Computed values

Formula  System  Theory  Remark  Result
OH-terminated α-quartz SiO₂(0001) (geminal silanols, 9.7 OH/nm²)  etch step (*O)2SiF(OH) + HF(g) + H2O(g) → (*O)2SiF2 + H2O(g) + H2O(g) (HF replacing OH, with H2O as the proton's relay), simulation cell of 1.44 nm²  transition-state theory on rev-vdW-DF2//r2SCAN+rVV10  r2SCAN+rVV10 missed its lab check on barriers; the products lie above the transition state  log10 of the rate constant of crossing the barrier in s⁻¹ (from the adsorbed state, 25 °C) -1.5; log10 of the rate constant of crossing the barrier in s⁻¹ (from the adsorbed state, 250 °C) 4.5; log10 of the rate constant of crossing the barrier in s⁻¹ (from the adsorbed state, 600 °C) 7.6
Ti(0001) with 0.8 I/nm² on the terrace  etch step *Ti + *I → TiI(g) (the Ti is an adatom, and takes I from the terrace), surface area of 1.19 nm² per cell  transition-state theory on r2SCAN+rVV10  not checked against measurements; r2SCAN+rVV10's magnetism here may be an artefact; the products lie above the transition state  log10 of the rate constant of crossing the barrier in s⁻¹ (25 °C) 10.8; log10 of the rate constant of crossing the barrier in s⁻¹ (250 °C) 11.4; log10 of the rate constant of crossing the barrier in s⁻¹ (600 °C) 11.7
clean silicon (111) surface with a 2×2 array of adatoms  reaction SiH2I2(g) → SiH2I* + I* (dissociative adsorption; SiH2I goes to the Si rest atom and I to the Si adatom) at an adatom and the nearest rest atom (bare Si and bare Si), A = 1.54 nm² per surface cell  transition-state theory on rev-vdW-DF2//r2SCAN+rVV10  r2SCAN+rVV10 missed its lab check on barriers  log10 of the rate constant of crossing the barrier in s⁻¹ (from the adsorbed state, 800 °C) 10.9; log10 of the rate constant of crossing the barrier in s⁻¹ (from the adsorbed state, 1000 °C) 11.1
GaN(0001) with NH₂ (θ = 0.75) and NH₃ (θ = 0.25) coadsorbed on separate surface Ga atoms  etch step *Ga + *NH2 + HCl(g) + H2O(g) → *Ga-Cl + H2O(g) + NH3(g) (HCl turning NH2 into NH3, with H2O as the proton's relay), surface area of 1.05 nm² per cell  transition-state theory on ωB97M-V//r2SCAN+rVV10  not checked against measurements; the polar slab has an unscreened field; the saddle may be that of another motion  log10 of the rate constant of crossing the barrier in s⁻¹ (from an intermediate, 25 °C) -5.0; log10 of the rate constant of crossing the barrier in s⁻¹ (from an intermediate, 250 °C) 3.6; log10 of the rate constant of crossing the barrier in s⁻¹ (from an intermediate, 600 °C) 8.3
β-Si₃N₄(0001) surface without terminating groups  etch step Br2(g) → Br (on 1 N and 1 Si) + Br (on 1 Si) (Br2 breaking its Br-Br bond), simulation cell of 1.50 nm²  transition-state theory on HSE06-D3(BJ)//r2SCAN+rVV10  not checked against measurements; a lower path may exist; the surface is metastable, as it has a lower form  log10 of the rate constant of crossing the barrier in s⁻¹ (from the adsorbed state, 25 °C) 3.3; log10 of the rate constant of crossing the barrier in s⁻¹ (from the adsorbed state, 250 °C) 7.3; log10 of the rate constant of crossing the barrier in s⁻¹ (from the adsorbed state, 600 °C) 9.4
bare Al(111)  reaction C5H5* + H* → CpH (ligand's removal by adsorbed hydrogen; following CpH → C5H5* + H*), 1.10 nm² cell  transition-state theory on rev-vdW-DF2//r2SCAN+rVV10  not checked against measurements  log10 of the rate constant of crossing the barrier in s⁻¹ (100 °C) 4.1; log10 of the rate constant of crossing the barrier in s⁻¹ (200 °C) 5.9; log10 of the rate constant of crossing the barrier in s⁻¹ (300 °C) 7.0; log10 of the rate constant of crossing the barrier in s⁻¹ (400 °C) 7.9
Ge(111), with one H on each top Ge atom  etch step (*Ge)GeH(OH)2 → *GeH + Ge(OH)2(g) (Ge(OH)2 leaving), 1.25 nm² cell  transition-state theory on HSE06-D3(BJ)//r2SCAN+rVV10  r2SCAN+rVV10 missed its lab check on barriers  log10 of the rate constant of crossing the barrier in s⁻¹ (25 °C) -19.0; log10 of the rate constant of crossing the barrier in s⁻¹ (250 °C) -5.0; log10 of the rate constant of crossing the barrier in s⁻¹ (600 °C) 2.4
clean Au(111)  reaction SiH2Cl2 → SiH2Cl* + Cl* (dissociative adsorption), A = 1.16 nm² per surface cell  transition-state theory on rev-vdW-DF2//r2SCAN+rVV10  r2SCAN+rVV10 missed its lab check on barriers; a lower path may exist  log10 of the rate constant of crossing the barrier in s⁻¹ (from the adsorbed state, 300 °C) 1.8; log10 of the rate constant of crossing the barrier in s⁻¹ (from the adsorbed state, 400 °C) 3.3
hydroxylated α-Al₂O₃(0001), with 15.3 bridging OH per nm²  reaction O-H* + Al(OMe)3 → O-Al(OMe)2* + MeOH (first ligand exchange), in-plane supercell area of 1.37 nm²  transition-state theory on rev-vdW-DF2//r2SCAN+rVV10  r2SCAN+rVV10 missed its lab check on barriers; the products lie above the transition state  log10 of the rate constant of crossing the barrier in s⁻¹ (from the adsorbed state, 100 °C) 11.1; log10 of the rate constant of crossing the barrier in s⁻¹ (from the adsorbed state, 200 °C) 11.5; log10 of the rate constant of crossing the barrier in s⁻¹ (from the adsorbed state, 300 °C) 11.8; log10 of the rate constant of crossing the barrier in s⁻¹ (from the adsorbed state, 400 °C) 12.0
bare (001) face of beta-phase Mo₂N  etch step *Mo + *NH2 + HF(g) → *Mo-F + NH3(g) (HF turning NH2 into NH3; once the site has reacted with 2 HF), surface area of 1.44 nm² per cell  transition-state theory on r2SCAN+rVV10  not checked against measurements; a barrierless path may exist; a higher saddle may lie on the way; r2SCAN+rVV10's magnetism here may be an artefact; the products lie above the transition state; the surface is metastable, as it has a lower form  log10 of the rate constant of crossing the barrier in s⁻¹ (from the adsorbed state, 25 °C) 5.6; log10 of the rate constant of crossing the barrier in s⁻¹ (from the adsorbed state, 250 °C) 8.8; log10 of the rate constant of crossing the barrier in s⁻¹ (from the adsorbed state, 600 °C) 10.6
Si0.5Ge0.5(100)-(2×1), with one H on each dimer atom  etch step (*Ge)(*Si)(*SiH)Ge(OH) + H2O(g) + H2O(g) → (*Si)(*SiH)Ge(OH)2 + *GeH + H2O(g) (H2O breaking the Ge-Ge back bond, with a second H2O as the proton's relay), at the Ge that starts bonded to O at 1.81, Si at 2.40, Si at 2.47 and Ge at 2.45 Å, whose 2.45 Å bond breaks, 1.22 nm² cell  transition-state theory on HSE06-D3(BJ)//r2SCAN+rVV10  r2SCAN+rVV10 missed its lab check on barriers; one random arrangement of the alloy  log10 of the rate constant of crossing the barrier in s⁻¹ (from the adsorbed state, 25 °C) -23.2; log10 of the rate constant of crossing the barrier in s⁻¹ (from the adsorbed state, 250 °C) -8.5; log10 of the rate constant of crossing the barrier in s⁻¹ (from the adsorbed state, 600 °C) -0.7
AlN(101̄0) surface terminated by one NH₂ per top-layer Al and one H per top-layer N  reaction N-H* + N-Ta(NH2)4* → (N)2Ta(NH2)3* + NH3 (condensation; following N-H* + TaCl5 → N-TaCl4* + HCl and then N-TaCl4* + NH3 → N-TaCl3(NH2)* + HCl and then N-TaCl3(NH2)* + NH3 → N-TaCl2(NH2)2* + HCl and then N-TaCl2(NH2)2* + NH3 → N-TaCl(NH2)3* + HCl and then N-TaCl(NH2)3* + NH3 → N-Ta(NH2)4* + HCl; the grafted Ta is bonded to one N of the surface), A = 0.93 nm² per surface cell  transition-state theory on HSE06-D3(BJ)//r2SCAN+rVV10  not checked against measurements; a surface group had already gained or lost an atom, unlike in the equation; the products lie above the transition state; the starting fragment isn't quite the equation's  log10 of the rate constant of crossing the barrier in s⁻¹ (from an intermediate, 100 °C) 6.6; log10 of the rate constant of crossing the barrier in s⁻¹ (from an intermediate, 200 °C) 7.9; log10 of the rate constant of crossing the barrier in s⁻¹ (from an intermediate, 300 °C) 8.7; log10 of the rate constant of crossing the barrier in s⁻¹ (from an intermediate, 400 °C) 9.4
TiN(111) capped by a complete NH layer occupying the next N layer's sites  reaction N-H* + AlCl3 → N-AlCl2* + HCl (first ligand exchange), A = 0.93 nm² per surface cell  transition-state theory on RPBE//r2SCAN+rVV10  r2SCAN+rVV10 missed its lab check on barriers  log10 of the rate constant of crossing the barrier in s⁻¹ (from the adsorbed state, 100 °C) 0.8; log10 of the rate constant of crossing the barrier in s⁻¹ (from the adsorbed state, 200 °C) 3.3; log10 of the rate constant of crossing the barrier in s⁻¹ (from the adsorbed state, 300 °C) 4.9; log10 of the rate constant of crossing the barrier in s⁻¹ (from the adsorbed state, 400 °C) 6.1
fluorinated (111) facet of bixbyite In₂O₃ carrying 3.4 F per square nanometre  ligand transfer F* + AlH(CH3)2 → H* + AlF(CH3)2, which hands H to a top In atom (originally bonded to 3 O and 3 F), surface area of 1.78 nm² per cell  transition-state theory on RPBE//r2SCAN+rVV10  r2SCAN+rVV10 missed its lab check on barriers; a higher saddle may lie on the way; a lower path may exist; the barrier may be largely the molecule's release from another site; the reagent may bind far more strongly at the surface's O  log10 of the rate constant of crossing the barrier in s⁻¹ (from the adsorbed state, 150 °C) 1.7; log10 of the rate constant of crossing the barrier in s⁻¹ (from the adsorbed state, 250 °C) 4.0; log10 of the rate constant of crossing the barrier in s⁻¹ (from the adsorbed state, 350 °C) 5.5
monoclinic ZrO₂(1̄11) bearing 4.5 bridging OH per nm² (hydroxylated)  reaction O-Ti(OiPr)3* + H2O → O-Ti(OH)(OiPr)2* + iPrOH (co-reactant's ligand exchange; following O-H* + Ti(OiPr)4 → O-Ti(OiPr)3* + iPrOH; the grafted Ti is bonded to two O of the surface), in-plane supercell area of 1.33 nm²  transition-state theory on HSE06-D3(BJ)//r2SCAN+rVV10  r2SCAN+rVV10 missed its lab check on barriers; the products lie above the transition state  log10 of the rate constant of crossing the barrier in s⁻¹ (from the adsorbed state, 300 °C) 5.1; log10 of the rate constant of crossing the barrier in s⁻¹ (from the adsorbed state, 400 °C) 6.1
monolayer MoS2, with one top S in 16 missing  reaction ZnEt2 → ZnEt* + Et* (dissociative adsorption), A = 1.40 nm² per surface cell  transition-state theory on r2SCAN+rVV10  this method missed its lab check on barriers  log10 of the rate constant of crossing the barrier in s⁻¹ (from the adsorbed state, 100 °C) -1.6; log10 of the rate constant of crossing the barrier in s⁻¹ (from the adsorbed state, 200 °C) 1.5; log10 of the rate constant of crossing the barrier in s⁻¹ (from the adsorbed state, 300 °C) 3.5; log10 of the rate constant of crossing the barrier in s⁻¹ (from the adsorbed state, 400 °C) 4.9
adsorbate-free GaP(110)  reaction GaCl3(g) → GaCl2* + Cl* (dissociative adsorption; GaCl2 goes to the P atom and Cl to the Ga atom) at two bonded surface atoms (bare Ga and bare P), in-plane supercell area of 1.25 nm²  transition-state theory on HSE06-D3(BJ)//r2SCAN+rVV10  r2SCAN+rVV10 missed its lab check on barriers  log10 of the rate constant of crossing the barrier in s⁻¹ (from the adsorbed state, 400 °C) 7.2; log10 of the rate constant of crossing the barrier in s⁻¹ (from the adsorbed state, 550 °C) 8.3; log10 of the rate constant of crossing the barrier in s⁻¹ (from the adsorbed state, 700 °C) 9.0
hydroxylated rutile SnO₂(110) with 4.7 terminal and 4.7 bridging OH groups per nm²  reaction O-Sn(iPr)(NMe2)2* + H2O → O-Sn(iPr)(NMe2)(OH)* + HNMe2 (co-reactant's ligand exchange; following O-H* + Sn(iPr)(NMe2)3 → O-Sn(iPr)(NMe2)2* + HNMe2; the grafted Sn is bonded to one O of the surface), A = 1.29 nm² per surface cell  transition-state theory on RPBE//r2SCAN+rVV10  r2SCAN+rVV10 missed its lab check on barriers; a lower path may exist; sensitive to the slab's thickness  log10 of the rate constant of crossing the barrier in s⁻¹ (from the adsorbed state, 300 °C) 7.7
hydroxylated monoclinic HfO2(-111), with 2.3 terminal OH and 2.3 bridging OH per nm²  reaction O-H* + SiH3Me → O-SiH2Me* + H2 (first ligand exchange), 1.31 nm² cell  transition-state theory on r2SCAN+rVV10  this method missed its lab check on barriers  log10 of the rate constant of crossing the barrier in s⁻¹ (from the adsorbed state, 300 °C) 6.1; log10 of the rate constant of crossing the barrier in s⁻¹ (from the adsorbed state, 400 °C) 7.1